Computed values

## BaMgAuGa2 [#44]
DFT-r2SCAN results
shear elastic modulus: 28.3 GPa
Young's modulus E: 72.3 GPa
Poisson's ratio: 0.28
density: 6.99 g/cc
bulk modulus of elasticity: 54.7 GPa
universal anisotropy: 0.37

## Mg2ZnWO6 [#146]
DFT-r2SCAN results
shear elastic modulus: 81.5 GPa
Young's modulus E: 207 GPa
Poisson's ratio: 0.27
density: 6.15 g/cc
bulk modulus of elasticity: 149 GPa
universal anisotropy: 0.17